Simulation summary

monoclinic HfO2, Os_Hf, charge +2, spin 1, about C1 symmetry, nucleus: O with 1 Os at 2.09 Å, 3 Hf at 2.22 to 2.30 Å and 2 O at 2.38 to 2.39 Å, 2.09 Å from the atom with the most spin by r2SCAN on HSE06 geometries → e²qQ/h for ¹⁷O -6.24 MHz, net spin within the atom's Voronoi cell 0.013 electrons